Q: What does r²SCAN+rVV10 give for Ta replacing Si at the CoSi₂(111)/graphene-bilayer coincidence interface (Si-terminated CoSi₂) (one solute atom per 1.10 nm², matched at 3:7 surface cells, rotated by 10.9°, graphene strained by 0.1% and 0.1%) (remark: not checked against measurements; an idealized interface, with no sites tried inside the graphene)?
A: The ΔE_seg for the lowest-energy segregation site, bulk CoSi₂ substitutional reference (negative = attractive) is -0.29 eV.

Q: What does DFT-PBEsol give for Ru substituting for Co at the Σ3 (112)[11̄0] symmetric tilt boundary in fluorite CoSi₂ (one solute atom per 1.04 nm²) (remark: not checked against measurements)?
A: The ΔE_seg for the lowest-energy segregation site, bulk CoSi₂ substitutional reference (negative = attractive) is -0.95 eV.